Simulation summary

Calculations on Ag1 Ba1 O2 (Cmmm, no. 65) with DFT-PBEsol (remark: doubtful: it relaxed to a cell whose proportions differ from the given one's by over 8%) yield an elastic-constant Debye temperature T_D of 350.3 K.

Calculations on the Cu6 Pt1 (10-11) surface (R-3m, no. 166) (10.4 Å film) with DFT-PBEsol yield a DOS within ~0.2 eV of E_F of 0.345 states/eV per atom.

With HSEsol, we obtain for Cd_Zn in La3 Pt4 Zn4 (C2/m, no. 12) (1 in 12) a DOS within ~0.4 eV of E_F of 0.428 states/eV per atom.

With HISS, we obtain for Hg2 In3 Li3 Se8 (P-4, no. 81) a volume per atom of 26.6 Å³/atom.

Calculations on As1 Ni2 P1 Rh2 (P4mm, no. 99) with hybrid DFT (HSE06) (remark: doubtful: the average over energy may be far from the value at the Fermi level itself, and can even change the other way) yield a DOS within ~0.4 eV of E_F of 0.105 states/eV per atom.

Calculations on the (10-10) surface of Ni2CuIn2 (P-3m1) (10.7 Å film) with hybrid DFT (HSE06) (remark: doubtful: it includes the strain energy of another functional's geometry) yield a surface energy of 1.47 J/m².

Calculations on Va_Mg^{0} in B1 Li1 Mg1 N2 (I-4m2, no. 119) (45-atom cell) with hybrid DFT (HSE06) yield a calculated largest eigenvalue gap in the neighborhood of the Fermi level of 3.217 eV, a calculated HOMO-LUMO energy gap ΔE_HL of 0.000 eV, a cell spin magnetic moment of 2 μ_B and a largest local magnetic moment (spin contribution) of 0.169 μ_B.

Calculations on a neutral Al vacancy in HfTi4Al2C3 (R-3m) (40-atom cell) with DFT (r2SCAN) yield an average displacement of first-nearest-neighbor atoms away from the defect site of 0.011 Å and a largest displacement of a host atom of 0.074 Å.

Calculations on the Ni1 Ru1 (11-20) surface (P3m1, no. 156) (7.9 Å film) with r2SCAN+rVV10 yield a DOS within ~0.2 eV of E_F of 1.570 states/eV per atom.

With DFT (r2SCAN), we obtain for Cu substituting for Ni in Ni2AgSn4 (R-3m) (1 in 8) a DOS within ~0.4 eV of E_F of 0.352 states/eV per atom.

Calculations on ZnIn2SnSb4 (I-42m) with PET-MAD-S 1.6 (machine-learned potential) (remark: without LO-TO splitting) yield a highest-frequency Γ mode without LO–TO splitting of 190 cm⁻¹.

With PET-MAD-S 1.6 (machine-learned potential), we obtain for Bi2 Sb1 Sc6 Se3 (C2/m, no. 12) a volume per atom of 23.3 Å³/atom.

Calculations on Fe_Ge in Ge1 Nb1 O6 Sc1 (P42nm, no. 102) (25% Fe) with optB88-vdW (remark: doubtful: the moment doesn't fit the electron count, so bands are partly filled on this k-mesh) yield a calculated largest eigenvalue gap in the neighborhood of the Fermi level of 0.441 eV and a calculated HOMO-LUMO energy gap ΔE_HL of 0.000 eV.

With hybrid DFT (HSE06), we obtain for I_i^{0} in Cl2 Cs1 Cu2 I1 (P21/m, no. 11) (24-atom cell) a calculated largest eigenvalue gap in the neighborhood of the Fermi level of 1.797 eV, a calculated HOMO-LUMO energy gap ΔE_HL of 0.749 eV, a cell spin magnetic moment of 1 μ_B and a largest local magnetic moment (spin contribution) of 0.370 μ_B.

With DFT (r2SCAN), we obtain for Rh_Cu^{0} in Cu1 Rh3 (P-6m2, no. 187) (36-atom cell) a DOS within ~0.4 eV of E_F of 1.448 states/eV per atom.

With PET-MAD-S 1.6 (machine-learned potential), we obtain for Al2MoO6 (P42/mnm) (remark: without LO-TO splitting) a highest-frequency Γ mode without LO–TO splitting of 897 cm⁻¹.

Calculations on a slab model of the (010) surface of Al2 Cu2 Ni1 (about 7 Å thick ({001} on the underlying tetragonal axes), with Sn for the outermost Al) with SG4 yield a vacuum work function of 4.31 eV.

With BEEF-vdW, we obtain for SrPt2ZnGe (I-4m2) a DOS within ~0.2 eV of E_F of 0.519 states/eV per atom.

With DFT (r2SCAN), we obtain for the (001) surface of Y2Zr2N3 (C2/m) (5.5 Å film) a surface energy of 1.86 J/m².

Calculations on F substituting for O (3-fold site) in Hf3TiO8 (P-43m) (1 in 16) with DFT (r2SCAN) yield an energy of substitution of 0.91 eV.

With hybrid DFT (HSE06), we obtain for Al4 As4 Ga1 N1 (Cm, no. 8) a calculated largest eigenvalue gap in the neighborhood of the Fermi level of 1.246 eV and a calculated HOMO-LUMO energy gap ΔE_HL of 1.246 eV.

Calculations on the Ir7 Rh3 (010) surface (C2/m, no. 12) (7.6 Å film) with DFT (r2SCAN) yield a vacuum work function of 5.49 eV.

With MS0, we obtain for In_Bi in Ba3 Bi2 O9 Sc1 (P-3m1, no. 164) (1 in 4) (remark: doubtful: the average over energy may be far from the value at the Fermi level itself, and can even change the other way) a DOS within ~0.4 eV of E_F of 0.165 states/eV per atom.

Calculations on the In1 Ir4 Sc5 (101) surface (P4/mmm, no. 123) (9.2 Å film) with hybrid DFT (HSE06) yield a calculated energy band gap of 0.00 eV.

Calculations on Al3 Mo1 Sc2 (R-3m, no. 166) with DFT-PBEsol yield a DOS within ~0.4 eV of E_F of 0.742 states/eV per atom.

Calculations on O_N in Al1 In5 N1 P5 (P1, no. 1) (1 in 4) with DFT-PBEsol yield an energy of substitution of -2.52 eV.

Calculations on Al2 La1 Pt3 (Cmcm, no. 63) with HISS yield a DOS within ~0.4 eV of E_F of 0.372 states/eV per atom.

With DFT (r2SCAN), we obtain for the Cu1 Sc1 Y1 (110) surface (I4mm, no. 107) (7.0 Å film) an average nearest-neighbor distance of 2.762 Å, a vertical distance between the film's topmost and bottommost nuclei of 4.869 Å and a separation of the closest pair of atoms of 2.669 Å.

With DFT-PBEsol, we obtain for the (11-20) surface of Pt2NiGe4 (R-3m) (7.8 Å film) a DOS within ~0.2 eV of E_F of 0.485 states/eV per atom.

With DFT (r2SCAN), we obtain for the Al3 Zn4 (0001) surface (P63/m, no. 176) (4.6 Å film) a vacuum work function of 4.25 eV.

With DFT-PBEsol, we obtain for Cu3 O4 Zn1 (Pm-3m, no. 221) (remark: doubtful: the cell and its end members may not have kept one structure) an E_mix (ref. ZnO and CuO, both Fm-3m) of 1.396 meV atom⁻¹.

With MACE-MPA-0 (machine-learned potential), we obtain for a neutral Zr vacancy (site 2 of 5) in HfZr12Al3 (P4/mmm) (32-atom cell, from the pure elements) a defect formation enthalpy ΔH_f of 2.12 eV.